r2SCAN+rVV10 run on low-cristobalite SiO2(101) (single-silanol coverage: 4.9 nm⁻²), band of the Si-O stretch of OH bonded to Si (mixed with the motion of the slab's own bonds; 2 modes per cell) at the reacting site after the step O-MoCl4* + SiH4 → O-MoHCl3* + SiH3Cl (earlier: MoCl5 binds at O-H and loses Cl as HCl), 1.6 nm² cell (remark: not checked against measurements; noisy force constants; the product may have lower forms) finished: absolute IR intensity A per cell (E-field perpendicular to the surface) = 32 km/mol